DFT results

crystal  case  method  remark  result
interstitial N in a stack of amorphous HfO2 sandwiched between TaN(001) electrodes  d = 2.1 Å from the electrode's outermost plane, interface 1, 8.0×10¹³ cm^-2  LAK  one site in one model; unstable Bader basins  number of Bader electrons that the electrode gains from the defect -1.07; Bader charge of the N atom -1.80 e
oxygen vacancy in a stack of (010)-oriented monoclinic HfO2 between two Pt(111) electrodes  interface 2, m-HfO2 side, 4.5 Å from the electrode's surface plane, site bonded to 3 Hf, 9.4×10¹³ /cm²  DFT (r2SCAN)  one site in one model  number of Bader electrons that the electrode gains from the defect 0.88; shortest distance across the vacancy, Hf-Hf 3.62 Å